Calculated properties

crystal, symmetry, functional, result
monoclinic La-Ni-Ag compound La2Ni2Ag3, #12, r2SCAN, "electrons per atom (filled shells, La 5d) 2.4; band centre from the Fermi level (filled shells, La 5d) -2.31 eV; electrons per atom (filled shells, La 4f) 0.2; band centre from the Fermi level (filled shells, La 4f) -1.83 eV; electrons per atom (filled shells, Ni 3d) 8.9; band centre from the Fermi level (filled shells, Ni 3d) -1.75 eV"
trigonal RbSb(PO4)2, #147, r2SCAN, "electrons per atom (filled shells, Rb 4p) 6.0; band centre from the valence band top (filled shells, Rb 4p) -7.56 eV; electrons per atom (filled shells, Sb 5s) 0.7; band centre from the valence band top (filled shells, Sb 5s) -10.12 eV; electrons per atom (filled shells, Sb 5p) 1.1; band centre from the valence band top (filled shells, Sb 5p) -6.89 eV"
tetragonal Au-In-Sn compound Au6InSn, #139, r2SCAN, "electrons per atom (filled shells, Au 5d) 9.7; band centre from the Fermi level (filled shells, Au 5d) -4.46 eV; electrons per atom (filled shells, In 5s) 1.4; band centre from the Fermi level (filled shells, In 5s) -5.70 eV; electrons per atom (filled shells, In 5p) 2.2; band centre from the Fermi level (filled shells, In 5p) -4.21 eV"
hexagonal Pd2BiSb (palladium bismuth antimonide), #187, r2SCAN, "electrons per atom (filled shells, Sb 5s) 1.7; band centre from the Fermi level (filled shells, Sb 5s) -9.50 eV; electrons per atom (filled shells, Sb 5p) 3.2; band centre from the Fermi level (filled shells, Sb 5p) -3.48 eV"
cubic Sr2Pt3O9 (strontium platinum oxide), #197, r2SCAN, "electrons per atom (filled shells, Pt 5d) 7.4; band centre from the Fermi level (filled shells, Pt 5d) -4.29 eV; electrons per atom (filled shells, O 2p) 4.9; band centre from the Fermi level (filled shells, O 2p) -3.36 eV"
tetragonal Sc-Ru-Cd compound Sc3Ru2Cd, #123, r2SCAN, "electrons per atom (filled shells, Sc 3d) 1.9; band centre from the Fermi level (filled shells, Sc 3d) -1.84 eV; electrons per atom (filled shells, Ru 4d) 7.6; band centre from the Fermi level (filled shells, Ru 4d) -1.95 eV; electrons per atom (filled shells, Cd 4d) 9.9; band centre from the Fermi level (filled shells, Cd 4d) -8.99 eV"
monoclinic C18H12F2O6, #14, r²SCAN+rVV10, "electrons per atom (filled shells, C 2p) 2.6; band centre from the valence band top (filled shells, C 2p) -4.96 eV; electrons per atom (filled shells, H 1s) 0.7; band centre from the valence band top (filled shells, H 1s) -5.82 eV; electrons per atom (filled shells, O 2p) 4.4; band centre from the valence band top (filled shells, O 2p) -4.67 eV"
SnGe4Te5, Immm, r²SCAN+rVV10, "electrons per atom (filled shells, Sn 5s) 1.8; band centre from the Fermi level (filled shells, Sn 5s) -6.61 eV; electrons per atom (filled shells, Sn 5p) 2.0; electrons per atom (filled shells, Ge 4s) 1.9; band centre from the Fermi level (filled shells, Ge 4s) -7.86 eV; electrons per atom (filled shells, Ge 4p) 2.2"
monoclinic Nd3Ti3O8Se2, #11, r²SCAN+U, "electrons per atom (filled shells, Se 4p) 4.7; band centre from the valence band top (filled shells, Se 4p) -2.45 eV"
Cm(NO3)(OH)2, P21, r²SCAN+rVV10, "electrons per atom (filled shells, H 1s) 0.3; band centre from the valence band top (filled shells, H 1s) -5.82 eV; electrons per atom (filled shells, O 2p) 4.6; band centre from the valence band top (filled shells, O 2p) -3.46 eV"
orthorhombic Na(H2)(SH), #26, r²SCAN+rVV10, "electrons per atom (filled shells, H 1s) 0.8; band centre from the valence band top (filled shells, H 1s) -5.77 eV; electrons per atom (filled shells, S 3p) 5.0; band centre from the valence band top (filled shells, S 3p) -1.54 eV"
cubic Cs2KIrCl6 (cesium potassium iridium chloride), #225, r²SCAN+rVV10, "electrons per atom (filled shells, Cs 5p) 6.0; band centre from the valence band top (filled shells, Cs 5p) -7.36 eV; electrons per atom (filled shells, K 3p) 6.0; band centre from the valence band top (filled shells, K 3p) -12.88 eV; electrons per atom (filled shells, Ir 5d) 7.4; band centre from the valence band top (filled shells, Ir 5d) -2.10 eV"
orthorhombic BaCrO4 (barium chromium oxide), #62, r2SCAN, "electrons per atom (filled shells, Ba 5p) 5.9; band centre from the valence band top (filled shells, Ba 5p) -9.82 eV; electrons per atom (filled shells, Cr 3d) 3.9; band centre from the valence band top (filled shells, Cr 3d) -3.38 eV; electrons per atom (filled shells, O 2p) 4.8; band centre from the valence band top (filled shells, O 2p) -1.82 eV"
trigonal GdMgCuAs2 (gadolinium magnesium copper arsenide), #156, r2SCAN, "electrons per atom (filled shells, Gd 5d) 2.1; electrons per atom (filled shells, Gd 4f) 7.1; band centre from the valence band top (filled shells, Gd 4f) -5.63 eV; electrons per atom (filled shells, Cu 3d) 9.8; band centre from the valence band top (filled shells, Cu 3d) -2.74 eV; electrons per atom (filled shells, As 4s) 1.6"
monoclinic RaCrTeO6, #5, r2SCAN, "electrons per atom (filled shells, Cr 3d) 3.9; band centre from the valence band top (filled shells, Cr 3d) -2.89 eV; electrons per atom (filled shells, Te 5s) 0.7; band centre from the valence band top (filled shells, Te 5s) -9.87 eV; electrons per atom (filled shells, Te 5p) 1.2; band centre from the valence band top (filled shells, Te 5p) -5.96 eV"
monoclinic Ca-Pd-Ga compound Ca4PdGa, #15, r2SCAN, "electrons per atom (filled shells, Pd 4d) 9.7; band centre from the Fermi level (filled shells, Pd 4d) -3.10 eV; electrons per atom (filled shells, Ga 4s) 1.7; band centre from the Fermi level (filled shells, Ga 4s) -5.80 eV; electrons per atom (filled shells, Ga 4p) 3.7; band centre from the Fermi level (filled shells, Ga 4p) -1.08 eV"
NH4HF2, Pmna, r²SCAN+rVV10, "electrons per atom (filled shells, N 2p) 4.2; band centre from the valence band top (filled shells, N 2p) -4.68 eV; electrons per atom (filled shells, H 1s) 0.4; band centre from the valence band top (filled shells, H 1s) -4.87 eV; electrons per atom (filled shells, F 2p) 5.7; band centre from the valence band top (filled shells, F 2p) -0.88 eV"
tetragonal Ti-Ag-Au compound Ti4AgAu, #123, r2SCAN, "electrons per atom (filled shells, Ti 3d) 2.9; band centre from the Fermi level (filled shells, Ti 3d) -1.41 eV; electrons per atom (filled shells, Ag 4d) 9.7; band centre from the Fermi level (filled shells, Ag 4d) -5.42 eV; electrons per atom (filled shells, Au 5d) 9.6; band centre from the Fermi level (filled shells, Au 5d) -5.40 eV"
tetragonal Mg-Pt-Au compound Mg4Pt3Au, #123, r2SCAN, "electrons per atom (filled shells, Pt 5d) 9.4; band centre from the Fermi level (filled shells, Pt 5d) -3.40 eV; electrons per atom (filled shells, Au 5d) 9.8; band centre from the Fermi level (filled shells, Au 5d) -5.12 eV"
rhombohedral NiMn(PO4)2, #146, r²SCAN+U, "electrons per atom (filled shells, Ni 3d) 8.2; band centre from the valence band top (filled shells, Ni 3d) -2.74 eV; electrons per atom (filled shells, Mn 3d) 4.8; band centre from the valence band top (filled shells, Mn 3d) -4.85 eV; electrons per atom (filled shells, P 3p) 1.0; band centre from the valence band top (filled shells, P 3p) -5.66 eV"
cubic Ba2PbUO6 (barium lead uranium oxide), #225, r2SCAN, "electrons per atom (filled shells, U 6d) 1.8; band centre from the valence band top (filled shells, U 6d) -4.33 eV; electrons per atom (filled shells, U 5f) 2.5; band centre from the valence band top (filled shells, U 5f) -2.87 eV; electrons per atom (filled shells, O 2p) 4.8; band centre from the valence band top (filled shells, O 2p) -3.15 eV"
orthorhombic Zr-Ir-Ga compound Zr2Ir3Ga9, #63, r2SCAN, "electrons per atom (filled shells, Ga 4p) 2.1; band centre from the Fermi level (filled shells, Ga 4p) -4.78 eV"
NbVB3, Cmcm, r2SCAN, "electrons per atom (filled shells, Nb 4d) 4.1; band centre from the Fermi level (filled shells, Nb 4d) -4.57 eV; electrons per atom (filled shells, V 3d) 3.9; band centre from the Fermi level (filled shells, V 3d) -2.53 eV; electrons per atom (filled shells, B 2p) 2.5; band centre from the Fermi level (filled shells, B 2p) -5.50 eV"
orthorhombic YTiGe4 (yttrium titanium germanide), #38, r2SCAN, "electrons per atom (filled shells, Y 4d) 2.2; band centre from the Fermi level (filled shells, Y 4d) -2.60 eV; electrons per atom (filled shells, Ti 3d) 3.0; band centre from the Fermi level (filled shells, Ti 3d) -1.83 eV; electrons per atom (filled shells, Ge 4s) 1.4; band centre from the Fermi level (filled shells, Ge 4s) -8.59 eV"
La2Pt3Ge4Si, P-4m2, r2SCAN, "electrons per atom (filled shells, La 5d) 2.2; band centre from the Fermi level (filled shells, La 5d) -2.91 eV; electrons per atom (filled shells, La 4f) 0.2; band centre from the Fermi level (filled shells, La 4f) -2.06 eV; electrons per atom (filled shells, Pt 5d) 8.9; band centre from the Fermi level (filled shells, Pt 5d) -4.01 eV"
rhombohedral Y8GeTe4Se3, #166, r²SCAN+rVV10, "electrons per atom (filled shells, Y 4d) 2.2; electrons per atom (filled shells, Ge 4s) 1.3; band centre from the Fermi level (filled shells, Ge 4s) -8.84 eV; electrons per atom (filled shells, Ge 4p) 3.2; band centre from the Fermi level (filled shells, Ge 4p) -2.35 eV; electrons per atom (filled shells, Te 5s) 1.6"
monoclinic C6H4BrNO2Pb, #15, r²SCAN+rVV10, "electrons per atom (filled shells, Br 4p) 5.5; band centre from the valence band top (filled shells, Br 4p) -1.07 eV"
orthorhombic Cs3Br2Cl, #71, r²SCAN+rVV10, "electrons per atom (filled shells, Cs 5p) 6.0; band centre from the valence band top (filled shells, Cs 5p) -6.22 eV; electrons per atom (filled shells, Br 4p) 5.8; band centre from the valence band top (filled shells, Br 4p) -0.27 eV; electrons per atom (filled shells, Cl 3p) 5.8; band centre from the valence band top (filled shells, Cl 3p) -0.61 eV"
cubic Sn(SeO3)2, #205, r2SCAN, "electrons per atom (filled shells, O 2p) 4.9; band centre from the valence band top (filled shells, O 2p) -2.34 eV"
rhombohedral Ba2La2CoTe2O12, #148, r²SCAN+U, "electrons per atom (filled shells, Co 3d) 7.2; band centre from the valence band top (filled shells, Co 3d) -2.46 eV; electrons per atom (filled shells, Te 5s) 0.7; band centre from the valence band top (filled shells, Te 5s) -9.27 eV; electrons per atom (filled shells, Te 5p) 1.2; band centre from the valence band top (filled shells, Te 5p) -5.38 eV"
trigonal TiTa2Te4Se2, #156, r²SCAN+rVV10, "electrons per atom (filled shells, Ti 3d) 2.6; band centre from the Fermi level (filled shells, Ti 3d) -2.68 eV; electrons per atom (filled shells, Ta 5d) 4.1; band centre from the Fermi level (filled shells, Ta 5d) -2.29 eV; electrons per atom (filled shells, Te 5s) 1.8; band centre from the Fermi level (filled shells, Te 5s) -11.05 eV"
Ti3Nb2Rh, Cmmm, r2SCAN, "electrons per atom (filled shells, Ti 3d) 2.8; band centre from the Fermi level (filled shells, Ti 3d) -1.54 eV; electrons per atom (filled shells, Nb 4d) 4.5; band centre from the Fermi level (filled shells, Nb 4d) -1.58 eV; electrons per atom (filled shells, Rh 4d) 8.3; band centre from the Fermi level (filled shells, Rh 4d) -3.21 eV"